Simulation summary

According to HSE06, ZnGaAsS (space group R3m) has a computed Eg (direct) of 1.84 eV, a computed band gap including spin-orbit coupling of 1.73 eV, a calculated density of 4.66 g/cm³ and an energy above the lowest-energy combination of other phases of 39 meV/atom. According to r2SCAN, Co₃Ge₂Si (space group P1) has a charge-current spin polarization Pj (majority spin positive) of 0.00 %, a minimum directional plasma frequency of 0.89 eV, a largest principal plasma frequency of 0.94 eV, a resistivity–mean free path product of 93.8 10⁻¹⁶ Ω m², a minimum ρλ over the transport axes of 88.8 10⁻¹⁶ Ω m² and a ρ0λ along the worst transport axis of 102.1 10⁻¹⁶ Ω m². At the r2SCAN level, a (111)-oriented In₄SnSe₄ surface (space group Pa-3) shows a VBM depth below vacuum of 5.62 eV. At the HSE06+D3 level, AgScS₂ (space group R3m) shows a computed Eg (direct) of 2.94 eV, a calculated density of 4.51 g/cm³ and an energy above the lowest-energy combination of other phases of 21 meV/atom. At the r2SCAN level, Ba3OTe2 (space group P4/nmm) shows an average volume per atom of 36.5 Å³/atom. At the r2SCAN level, Ca₂Cu₃ (space group Cmce) shows an average volume per atom of 19.8 Å³/atom. According to anisotropic Eliashberg theory in r2SCAN, LaPd₅ (space group P6/mmm) has a Tc (anisotropic Eliashberg, r2SCAN, any SOC correction included) of 3.0 K. At the r2SCAN+rVV10 level, Cu₂CdSnTe₃S (space group Cm) shows an average volume per atom of 27.3 Å³/atom. According to r2SCANh, pseudowollastonite-type SrGeO3 (space group C2/c) (remark: without LO-TO splitting) has a highest optical phonon frequency at Γ of 910 1/cm. According to strained cells' levels (r2SCAN, without spin-orbit coupling), skutterudite Sn₃Ir₂S₃ (space group R-3) has a hole deformation potential of 3.2 eV. At the r2SCAN, with independent particles level, Fe₅B₂ (space group Cmmm) shows an extinction coefficient κ of the film at a wavelength of 365 nm of 2.66 and an index of refraction of the film at 365 nm of 2.53. According to B3LYP, Ba3Zr2O7 (space group I4/mmm) (remark: without LO-TO splitting) has a highest optical phonon frequency at Γ of 646 1/cm.